{"formula": "tetragonal ordered CdTe0.5Se0.5", "sg": "I-42d, No. 122", "xc": "DFT-HSE06", "net magnetic moment [μB per atom]": 0.00}
{"formula": "hexagonal boron monoselenide (BSe)", "sg": "P63mc, No. 186", "xc": "HSE06+D3", "net magnetic moment [μB per atom]": 0.00}
{"formula": "tetragonal SrNd2Co2Si3O12", "sg": "I41/acd, No. 142", "xc": "r²SCAN+U", "remark": "4f moments left out; the magnetic order is undecided", "net magnetic moment [μB per atom]": 0.00}
{"formula": "orthorhombic Cs2TeS2", "sg": "Cmc21, No. 36", "xc": "r²SCAN+rVV10", "net magnetic moment [μB per atom]": 0.00}
{"formula": "monoclinic HgCd4ZnTe2Se4", "sg": "C2, No. 5", "xc": "r²SCAN+rVV10", "net magnetic moment [μB per atom]": 0.00}
{"formula": "RbHfAsSe", "sg": "R3m", "xc": "DFT-r2SCAN", "net magnetic moment [μB per atom]": 0.00}
{"formula": "CsRaBiTeO6", "sg": "P42/mmc", "xc": "DFT-r2SCAN", "net magnetic moment [μB per atom]": 0.00}
{"formula": "tetragonal NbBO4", "sg": "I41/amd, No. 141", "xc": "r²SCAN+rVV10", "net magnetic moment [μB per atom]": 0.00}